At the DFT-PBEsol level, a neutral Ti-on-Sn antisite in Zr2TiSn (P4/mmm) (32-atom cell, from the pure elements) shows a formation enthalpy of 1.55 eV. At the SOGGA level, a neutral Cu vacancy (next to 5 Cu, 4 Ga and 2 Sc) in Sc3Cu6Ga5 (C2/m) (28-atom cell, from the pure elements) (remark: doubtful: it includes the strain energy of another functional's geometry) shows a formation enthalpy of 1.33 eV. At the hybrid DFT (HSE06) level, the neutral point defect V_Ti in TiPdZn2 (F-43m, cubic) (32-atom cell, μi = μi(pure element)) (remark: doubtful: it includes the strain energy of another functional's geometry) shows a formation enthalpy of 0.77 eV. At the AM05 level, the neutral point defect V_Ni (12-fold site) in Ni6BSi2 (P31m, trigonal) (27-atom cell, μi = μi(pure element)) (remark: doubtful: it includes the strain energy of another functional's geometry) shows a formation enthalpy of 1.86 eV. According to TM, the neutral point defect Al_Be in BeInAlSe4 (I-4, tetragonal) (56-atom cell, μi = μi(pure element)) (remark: doubtful: it includes the strain energy of another functional's geometry) has a formation enthalpy of 0.60 eV. At the SevenNet-0 (machine-learned potential) level, the neutral point defect V_Te in Y2BiTe (R-3m, rhombohedral) (28-atom cell, μi = μi(pure element)) shows a formation enthalpy of 3.61 eV. According to DFT (r2SCAN), the neutral point defect V_Co in Zr4CoGa (P4/mcc, tetragonal) (24-atom cell, μi = μi(pure element)) has a formation enthalpy of 1.84 eV. At the DFT (r2SCAN) level, the neutral point defect Ge_Cd in copper cadmium germanium selenide (Pc, monoclinic) (32-atom cell, μi = μi(pure element)) shows a formation enthalpy of 1.86 eV.